With RPBE, we obtain for C in the symmetric tilt Σ3(111)/[1-10] GB of fcc Ir (one solute atom per 0.77 nm²) (remark: the same calculation in r2SCAN missed its lab check) a minimum segregation energy over all sites, relative to an interstitial site in bulk Ir (negative if bound) of 0.01 eV.